First-principles data

formula & symmetry & functional & remark & result & expt. \\
\hline
CsEr2Cl7 & C2 & vdW-DF3-opt2 & 4f moments left out & net magnetic moment μ 0.00 μB per atom & - \\
Rb4PdC16Cl6 & Cm & r2SCAN & - & mass density 2.72 g/cm3; decomposition energy ΔEd (compound minus competing phases) 28 meV/atom; cohesion energy 5.79 eV atom⁻¹ & - \\
LaAuO2 & Pnnm & HSE06 & - & theoretical electronic band gap 3.29 eV & - \\
ZnSnN2 & Pmc21 & r2SCAN & - & volume 13.5 Å³ per atom & - \\
RbB6H & Pm-3m & r2SCAN & - & net magnetic moment μ 0.00 μB per atom & - \\
Ga2SnGe2Te3 & R3m & r²SCAN+rVV10 & - & volume 29.8 Å³ per atom & - \\
Tl2HgBr4 & Pbam & r²SCAN+rVV10 & - & volume 32.9 Å³ per atom & - \\
BaGaSiH & P3m1 & r2SCAN & - & net magnetic moment μ 0.00 μB per atom & - \\
Cr4Be3 & P6/mmm & PBE & - & heat of formation -0.04 eV atom⁻¹ & - \\
rock-salt SnSe & - & HSE06 & - & mass density 6.06 g/cm3; decomposition energy ΔEd (compound minus competing phases) 40 meV/atom & SnSe (Pnma): density 6.18 g/cm³ (theoretical (fully dense) density) \\
Ti2Co4GeAs & P4/mmm & r2SCAN & - & heat of formation -0.43 eV atom⁻¹ & - \\
CeMgOsSi & P4/nmm & r2SCAN & - & volume 24.0 Å³ per atom & - \\